First-principles data

tetragonal Al₃SbAs₂ (space group I4̄m2); r²SCAN; ΔEf: -0.47 eV atom⁻¹
InSbSe3 (space group Cmc21), -1.5% uniaxial strain along [100]; rVV10; total energy per atom referenced to zero strain: 1.233 meV per atom; uniaxial tensile stress (negative in compression): -0.957 GPa
Ca3AsIBr2 (space group P4/mmm); SevenNet-0 (machine-learned potential); bulk modulus K: 37 GPa
In2Ga2AlAs5 (space group I-4m2), -0.8% biaxial strain in the (001) plane; HSE06 (remark: without LO-TO splitting); highest Γ-point phonon frequency: 375 cm^-1